Calculated properties

Ge₂SnN₄ [Pm]; PET-OMat-S (machine-learned potential); cell volume per atom: 14.0 Å^3/atom
MoWSe₆ [P4mm]; PBE; min. optical phonon freq. at Γ (imag. as negative): -85.97 cm-1